[RPBE] ZrW [Cmmm]: transverse wave speed cT in a polycrystalline solid = 2.001 km/s, Debye temperature from elastic wave velocities = 251.9 K
[DFT (PBE)] B2 AlCo [Pm-3m]: electronic DOS in a window of about ±0.2 eV centered on the Fermi energy = 0.443 states/eV per atom, average Fermi velocity = 3.066 10⁵ m/s, Hill-averaged shear modulus GH = 109.7 GPa, Hill-averaged Young's modulus = 273.4 GPa, second-order elastic constant C11 = 280.0 GPa, second-order elastic constant C12 = 129.6 GPa; vs experiment: Young's modulus 294 GPa (B2)
[SevenNet-l3i5 (machine-learned potential)] FeTa2Mn [P4/mmm] (remark: without LO-TO splitting): ω_max(Γ) = 249 cm^-1
[PET-OMat-S+D3(BJ) (machine-learned potential)] GeSi5N8 [Pm]: Hill-averaged shear modulus GH = 107.7 GPa, Hill-averaged Young's modulus = 279.0 GPa, νH = 0.295, calculated Vickers hardness (empirical relation) = 16.27 GPa, polycrystalline longitudinal elastic wave velocity vl = 10.17 km/s, transverse wave speed cT in a polycrystalline solid = 5.483 km/s